GGA-PBE run on Mg3P2 (Pn-3m), -1.5% biaxial strain in the (111) plane finished: calculated Eg = 0.97 eV [experiment: unstrained Mg3P2 (Ia-3): band gap 1.6 eV (approximate value)]
GW (G₀W₀@PBE) run on 4H-SiC (P63mc), -3% uniaxial strain along [0001] finished: calculated Eg = 2.91 eV [experiment: unstrained SiC (4H, P63mc): band gap 3.26 eV (indirect)]